According to DFT (r2SCAN), the cesium gallium phosphide CsGaP$_{2}$ [P2$_{1}$] (temperature: 900, carriers: holes, doping: 19) has a p-type power factor anisotropy at 900 K (AMSET, best-axis peak over worst-axis value at the same doping) of 7.5, a peak p-type ZT at 900 K with an assumed lattice thermal conductivity of 0.82, a DP constant for holes of 1.7 eV, a high-frequency dielectric constant ε$_{∞}$ used in the AMSET calculation of 6.6, an ε$_{static}$ as supplied to AMSET of 9.4 and a polar phonon effective energy ħω_eff of 18 meV. At the DFT (r2SCAN) level, the lanthanum niobium sulfide LaNb$_{3}$S$_{6}$ [P6$_{3}$22] (temperature: 900, carriers: holes, doping: 19) shows a p-type power factor anisotropy at 900 K (AMSET, best-axis peak over worst-axis value at the same doping) of 7.7, a peak p-type ZT at 900 K with an assumed lattice thermal conductivity of 0.98, a DP constant for holes of 2.1 eV and a high-frequency dielectric constant ε$_{∞}$ used in the AMSET calculation of 11.3.